Simulation summary

| Formula | Symmetry | System | Theory | Result |
|---|---|---|---|---|
| C14 Mg2Lu | P63/mmc | (10-10) surface, 5.1 Å film | HSE06 | electron work function 3.5 eV |
| LaY2ScP4 | P2/m | Si substituting for P (next to 1 La, 2 Sc and 3 Y), 1 in 16 | mBEEF | N(E) within ~0.4 eV of EF 0.187 states/eV per atom |